Calculated properties

rhombohedral PbZrO<sub>3</sub> in R3m; r²SCAN; hydrostatic piezoelectric coefficient d<sub>h</sub> 10.4 pC/N; lowest eigenvalue of the piezoelectric strain tensor d<sub>3jk</sub> (field along polar axis 3) 2.7 pC/N; largest shear piezoelectric strain constant 73.0 pC/N; maximum thickness-shear mode (TSM) coupling k² 33.6 %
hexagonal ZnTe in P6<sub>3</sub>mc; r²SCAN; hydrostatic piezoelectric coefficient d<sub>h</sub> 0.7 pC/N; lowest eigenvalue of the piezoelectric strain tensor d<sub>3jk</sub> (field along polar axis 3) -0.5 pC/N; largest shear piezoelectric strain constant 1.8 pC/N; maximum thickness-shear mode (TSM) coupling k² 0.1 %
Zr3GeO7 in R3m; r²SCAN; hydrostatic piezoelectric coefficient d<sub>h</sub> 4.7 pC/N; lowest eigenvalue of the piezoelectric strain tensor d<sub>3jk</sub> (field along polar axis 3) -2.7 pC/N; largest shear piezoelectric strain constant 17.6 pC/N; maximum thickness-shear mode (TSM) coupling k² 9.3 %
epsilon-VO(PO<sub>4</sub>) in Cc; r²SCAN; hydrostatic piezoelectric coefficient d<sub>h</sub> 15.3 pC/N; largest shear piezoelectric strain constant 17.8 pC/N; maximum thickness-shear mode (TSM) coupling k² 13.7 %
K<sub>2</sub>SnO<sub>3</sub> in Cmc2<sub>1</sub>; r²SCAN; hydrostatic piezoelectric coefficient d<sub>h</sub> 0.9 pC/N; lowest eigenvalue of the piezoelectric strain tensor d<sub>3jk</sub> (field along polar axis 3) -11.5 pC/N; largest shear piezoelectric strain constant 26.9 pC/N; maximum thickness-shear mode (TSM) coupling k² 9.0 %
Li2CdSiO4 in I-42m; r²SCAN; hydrostatic piezoelectric coefficient d<sub>h</sub> 0.0 pC/N; largest shear piezoelectric strain constant 18.2 pC/N; maximum thickness-shear mode (TSM) coupling k² 13.5 %
BaW2TeO9 in P21; r²SCAN; hydrostatic piezoelectric coefficient d<sub>h</sub> 5.8 pC/N; lowest eigenvalue of the piezoelectric strain tensor d<sub>3jk</sub> (field along polar axis 3) -3.3 pC/N; largest shear piezoelectric strain constant 18.6 pC/N; maximum thickness-shear mode (TSM) coupling k² 5.2 %
InAlN2 in Pna21; r²SCAN; hydrostatic piezoelectric coefficient d<sub>h</sub> 0.0 pC/N; lowest eigenvalue of the piezoelectric strain tensor d<sub>3jk</sub> (field along polar axis 3) -2.8 pC/N; largest shear piezoelectric strain constant 7.4 pC/N; maximum thickness-shear mode (TSM) coupling k² 5.6 %
H2O in Cmc21; r²SCAN; hydrostatic piezoelectric coefficient d<sub>h</sub> 15.2 pC/N; largest shear piezoelectric strain constant 12.8 pC/N; maximum thickness-shear mode (TSM) coupling k² 2.6 %
Na<sub>6</sub>ZrO<sub>5</sub> in I4mm; r²SCAN; hydrostatic piezoelectric coefficient d<sub>h</sub> 4.4 pC/N; lowest eigenvalue of the piezoelectric strain tensor d<sub>3jk</sub> (field along polar axis 3) -1.1 pC/N; largest shear piezoelectric strain constant 5.5 pC/N; maximum thickness-shear mode (TSM) coupling k² 1.6 %
LiMgSCl in Pmc21; r²SCAN; hydrostatic piezoelectric coefficient d<sub>h</sub> 1.3 pC/N; lowest eigenvalue of the piezoelectric strain tensor d<sub>3jk</sub> (field along polar axis 3) -7.1 pC/N; largest shear piezoelectric strain constant 19.6 pC/N; maximum thickness-shear mode (TSM) coupling k² 10.7 %
Ga2O3 in Cc; r²SCAN; hydrostatic piezoelectric coefficient d<sub>h</sub> 2.9 pC/N; largest shear piezoelectric strain constant 14.7 pC/N; maximum thickness-shear mode (TSM) coupling k² 5.9 %
sodalite (Na<sub>4</sub>Al<sub>3</sub>Si<sub>3</sub>O<sub>12</sub>Cl); r²SCAN; hydrostatic piezoelectric coefficient d<sub>h</sub> 0.0 pC/N; largest shear piezoelectric strain constant 6.8 pC/N; maximum thickness-shear mode (TSM) coupling k² 3.8 %
HoCuSnCl<sub>6</sub> in P3; r²SCAN; hydrostatic piezoelectric coefficient d<sub>h</sub> 38.0 pC/N; largest shear piezoelectric strain constant 56.1 pC/N; maximum thickness-shear mode (TSM) coupling k² 10.5 %
KIO<sub>3</sub> in P1; r²SCAN; hydrostatic piezoelectric coefficient d<sub>h</sub> 19.0 pC/N; largest shear piezoelectric strain constant 36.1 pC/N; maximum thickness-shear mode (TSM) coupling k² 19.0 %
B2O3 in Fdd2; r²SCAN; hydrostatic piezoelectric coefficient d<sub>h</sub> 3.9 pC/N; lowest eigenvalue of the piezoelectric strain tensor d<sub>3jk</sub> (field along polar axis 3) -2.2 pC/N; largest shear piezoelectric strain constant 5.6 pC/N
LiF in R3m; r²SCAN; hydrostatic piezoelectric coefficient d<sub>h</sub> 2.1 pC/N; lowest eigenvalue of the piezoelectric strain tensor d<sub>3jk</sub> (field along polar axis 3) -8.6 pC/N; largest shear piezoelectric strain constant 24.4 pC/N; maximum thickness-shear mode (TSM) coupling k² 25.8 %
Li<sub>2</sub>BeH<sub>4</sub> in I-4; r²SCAN; hydrostatic piezoelectric coefficient d<sub>h</sub> 0.0 pC/N; largest shear piezoelectric strain constant 30.2 pC/N; maximum thickness-shear mode (TSM) coupling k² 14.0 %
BaZnO<sub>2</sub> in P3<sub>1</sub>21; r²SCAN; hydrostatic piezoelectric coefficient d<sub>h</sub> 0.0 pC/N; largest shear piezoelectric strain constant 22.9 pC/N; maximum thickness-shear mode (TSM) coupling k² 12.6 %
MoO3 in R3c; r²SCAN; hydrostatic piezoelectric coefficient d<sub>h</sub> 11.5 pC/N; lowest eigenvalue of the piezoelectric strain tensor d<sub>3jk</sub> (field along polar axis 3) 2.0 pC/N; largest shear piezoelectric strain constant 342.1 pC/N; maximum thickness-shear mode (TSM) coupling k² 77.2 %
Dy3GaO6 in Cmc21; r²SCAN; hydrostatic piezoelectric coefficient d<sub>h</sub> 0.1 pC/N; lowest eigenvalue of the piezoelectric strain tensor d<sub>3jk</sub> (field along polar axis 3) -1.0 pC/N; largest shear piezoelectric strain constant 6.2 pC/N; maximum thickness-shear mode (TSM) coupling k² 1.7 %
Sr<sub>2</sub>SiSeS<sub>3</sub> in P2<sub>1</sub>; r²SCAN; hydrostatic piezoelectric coefficient d<sub>h</sub> 13.5 pC/N; lowest eigenvalue of the piezoelectric strain tensor d<sub>3jk</sub> (field along polar axis 3) -3.3 pC/N; largest shear piezoelectric strain constant 16.4 pC/N; maximum thickness-shear mode (TSM) coupling k² 5.3 %
Ac2Ge3O9 in I23; r²SCAN; hydrostatic piezoelectric coefficient d<sub>h</sub> 0.0 pC/N; largest shear piezoelectric strain constant 10.9 pC/N; maximum thickness-shear mode (TSM) coupling k² 6.2 %
TiPN<sub>3</sub> in Pmc2<sub>1</sub>; r²SCAN; hydrostatic piezoelectric coefficient d<sub>h</sub> 2.0 pC/N; lowest eigenvalue of the piezoelectric strain tensor d<sub>3jk</sub> (field along polar axis 3) -4.0 pC/N; largest shear piezoelectric strain constant 22.2 pC/N; maximum thickness-shear mode (TSM) coupling k² 8.8 %
Na2GeO3 in Cmc21; r²SCAN; hydrostatic piezoelectric coefficient d<sub>h</sub> 5.1 pC/N; lowest eigenvalue of the piezoelectric strain tensor d<sub>3jk</sub> (field along polar axis 3) -6.4 pC/N; largest shear piezoelectric strain constant 16.4 pC/N; maximum thickness-shear mode (TSM) coupling k² 12.6 %
Sr<sub>2</sub>H<sub>2</sub>IBr in P4mm; r2SCAN+rVV10; hydrostatic piezoelectric coefficient d<sub>h</sub> 1.9 pC/N; lowest eigenvalue of the piezoelectric strain tensor d<sub>3jk</sub> (field along polar axis 3) -2.7 pC/N; largest shear piezoelectric strain constant 5.2 pC/N; maximum thickness-shear mode (TSM) coupling k² 0.2 %
TiSnO<sub>4</sub> in Cmm2; r²SCAN; hydrostatic piezoelectric coefficient d<sub>h</sub> 17.3 pC/N; lowest eigenvalue of the piezoelectric strain tensor d<sub>3jk</sub> (field along polar axis 3) -8.2 pC/N; largest shear piezoelectric strain constant 20.2 pC/N; maximum thickness-shear mode (TSM) coupling k² 10.9 %
CuSCN in P6<sub>3</sub>mc; r²SCAN; hydrostatic piezoelectric coefficient d<sub>h</sub> 0.9 pC/N; lowest eigenvalue of the piezoelectric strain tensor d<sub>3jk</sub> (field along polar axis 3) 0.2 pC/N; largest shear piezoelectric strain constant 2.9 pC/N; maximum thickness-shear mode (TSM) coupling k² 0.2 %
Li<sub>2</sub>HF in P3m1; r²SCAN; hydrostatic piezoelectric coefficient d<sub>h</sub> 6.4 pC/N; lowest eigenvalue of the piezoelectric strain tensor d<sub>3jk</sub> (field along polar axis 3) -16.5 pC/N; largest shear piezoelectric strain constant 44.8 pC/N; maximum thickness-shear mode (TSM) coupling k² 34.8 %
RbTaOCl<sub>4</sub> in Pmn2<sub>1</sub>; r2SCAN+rVV10; hydrostatic piezoelectric coefficient d<sub>h</sub> 11.3 pC/N; lowest eigenvalue of the piezoelectric strain tensor d<sub>3jk</sub> (field along polar axis 3) -10.1 pC/N; largest shear piezoelectric strain constant 31.7 pC/N; maximum thickness-shear mode (TSM) coupling k² 11.1 %
NaAlO<sub>2</sub> in I-42d; r²SCAN; hydrostatic piezoelectric coefficient d<sub>h</sub> 0.0 pC/N; largest shear piezoelectric strain constant 34.3 pC/N; maximum thickness-shear mode (TSM) coupling k² 19.7 %
ZnZrO<sub>3</sub> in R3c; r²SCAN; hydrostatic piezoelectric coefficient d<sub>h</sub> 12.4 pC/N; lowest eigenvalue of the piezoelectric strain tensor d<sub>3jk</sub> (field along polar axis 3) 4.1 pC/N; largest shear piezoelectric strain constant 7.4 pC/N; maximum thickness-shear mode (TSM) coupling k² 1.1 %